- Ru-Co-Cu-Al compound Ru3CoCu6Al2 (space group #8), +3% [010] uniaxial strain: PET-OMat-S (machine-learned potential) energy relative to the unstrained cell 1.137 meV/atom, uniaxial stress, positive in tension 1.342 GPa
- cobalt tin oxide (CoSnO3) (space group #148), -3% [0001] uniaxial strain, lateral dimensions fixed: PET-OMat-S (machine-learned potential) energy relative to the unstrained cell 6.460 meV/atom, uniaxial stress, positive in tension -6.000 GPa
- Sc3Mn2IrSnGe2 (space group #38), +1.5% [010] uniaxial strain: MACE-MPA-0 (machine-learned potential) energy relative to the unstrained cell 1.000 meV/atom, uniaxial stress, positive in tension 1.198 GPa
- gallium aluminum arsenide (Ga3Al5As8) (space group #8), +2.25% [001] uniaxial strain: GFN1-xTB (tight binding) energy relative to the unstrained cell 2.750 meV/atom, uniaxial stress, positive in tension 1.738 GPa
- Cu-Al compound Cu5Al4 (space group #139), -3% [100] uniaxial strain: EAM (force field) energy relative to the unstrained cell 7.080 meV/atom, uniaxial stress, positive in tension -6.145 GPa
- palladium gold germanide (Pd8AuGe2) (space group #12), (001) biaxial strain, ε = -1.5%: MACE-MPA-0 (machine-learned potential) energy relative to the unstrained cell 3.606 meV/atom, mean in-plane stress, positive in tension -2.426 GPa
- magnesium lead tin selenide (MgPb3Sn2Se6) (space group #156), +2% [11-20] uniaxial strain: PBEsol energy relative to the unstrained cell 1.870 meV/atom, uniaxial stress, positive in tension 1.157 GPa
- titanium cobalt germanide (TiCoGe) (space group #189), +1.6% [0001] uniaxial strain, lateral dimensions fixed: SevenNet-0 (machine-learned potential) energy relative to the unstrained cell 2.414 meV/atom, uniaxial stress, positive in tension 3.479 GPa
- scandium cobalt titanium silicide (ScCoTiSi2) (space group #12), (100) biaxial strain, ε = +1%: PET-OMat-S (machine-learned potential) energy relative to the unstrained cell 2.332 meV/atom, mean in-plane stress, positive in tension 2.479 GPa
- Ta-Mo-Ni-Al compound TaMoNiAl (space group #216), +0.75% [001] uniaxial strain: EAM (force field) energy relative to the unstrained cell 0.097 meV/atom, uniaxial stress, positive in tension 0.264 GPa
- scandium germanide (Sc5Ge3) (space group #193), (0001) biaxial strain, ε = +1.5%: PET-OMAD-S (machine-learned potential) energy relative to the unstrained cell 5.798 meV/atom, mean in-plane stress, positive in tension 3.085 GPa
- aluminum telluride (Al2Te3) (space group #109), +3.6% [110] uniaxial strain: PBEsol energy relative to the unstrained cell 1.694 meV/atom, uniaxial stress, positive in tension 0.525 GPa
- HfTi3Si2C6 (space group #156), +1.6% [11-20] uniaxial strain: MACE-MPA-0 (machine-learned potential) energy relative to the unstrained cell 1.377 meV/atom, uniaxial stress, positive in tension 2.182 GPa
- MgLa2SiO6 (space group #148), (0001) biaxial strain, ε = -3.6%: PET-OMat-S (machine-learned potential) energy relative to the unstrained cell 33.34 meV/atom, mean in-plane stress, positive in tension -13.75 GPa
- CaCuO2 (space group Cmmm), -3% biaxial strain in the (010) plane: HISS energy relative to the unstrained cell 21.61 meV/atom, mean in-plane stress, positive in tension -10.43 GPa
- gallium aluminum sulfide (GaAlS3) (space group #36), (010) biaxial strain, ε = -2.25%: rev-vdW-DF2 energy relative to the unstrained cell 11.94 meV/atom, mean in-plane stress, positive in tension -4.327 GPa
- vanadium cadmium oxide (V4CdO10) (space group #38), +0.75% [001] uniaxial strain: SevenNet-0 (machine-learned potential) energy relative to the unstrained cell 0.110 meV/atom, uniaxial stress, positive in tension 0.302 GPa
- 4H-Ge (space group P63/mmc), +2% uniaxial strain along [0001]: LDA energy relative to the unstrained cell 3.943 meV/atom, uniaxial stress, positive in tension 2.746 GPa
- Ag3InP2O8 (space group #12), (001) biaxial strain, ε = +3%: PBEsol energy relative to the unstrained cell 6.380 meV/atom, mean in-plane stress, positive in tension 2.789 GPa
- tin zinc cadmium telluride (Sn2ZnCdTe4) (space group #156), +2% equibiaxial strain in (0001), other strain components zero: rev-vdW-DF2 energy relative to the unstrained cell 4.756 meV/atom, mean in-plane stress, positive in tension 1.121 GPa
- Cr-Rh-Pb compound CrRh2Pb (space group #139), (001) biaxial strain, ε = -1%: PET-OMat-S (machine-learned potential) energy relative to the unstrained cell 1.373 meV/atom, mean in-plane stress, positive in tension -1.373 GPa
- InGa7Se7S (space group #156), (0001) biaxial strain, ε = +3%: PET-OMAD-S+D3(BJ) (machine-learned potential) energy relative to the unstrained cell 13.71 meV/atom, mean in-plane stress, positive in tension 3.007 GPa
- cadmium calcium oxide (Cd3CaO4) (space group #65), (001) biaxial strain, ε = +1%: MS-B86bl energy relative to the unstrained cell 1.568 meV/atom, mean in-plane stress, positive in tension 1.913 GPa
- Be2Cd3SSe4 (space group #119), (001) biaxial strain, ε = -3%: r2SCAN energy relative to the unstrained cell 10.65 meV/atom, mean in-plane stress, positive in tension -2.432 GPa